Cu3AgCo (#44), [010] axis strained uniaxially by -0.5% | DFT-PBE | longest distance from Ag to its first shell of neighbours: 2.744 Å | mean transverse strain: 0.232 %
ordered KCl0.8I0.2 (#166) | DFT-PBEsol (remark: without LO-TO splitting) | highest zone-center phonon: 189 cm⁻¹